First-principles data

monoclinic gallia, Zn–Li defect pair (Zn_{Ga}–Li_{i}), charge +2, spin 1, on the Ga site with 4 O at a mean 1.84 Å, about Cs symmetry | PBEsol on HSE06 geometries | net spin magnetization summed over all Ga sites -0.03 electrons | net spin magnetization summed over all Li sites 0.00 electrons | net spin magnetization summed over all O sites 2.03 electrons | net spin magnetization summed over all Zn sites 0.00 electrons
wurtzite gallium(III) nitride, W substitutional on Ga, q = +2, S = 1/2, approximate Cs symmetry | PBEsol on HSE06 geometries | net spin magnetization summed over all Ga sites 0.13 electrons | net spin magnetization summed over all N sites 0.24 electrons | net spin magnetization summed over all W sites 0.63 electrons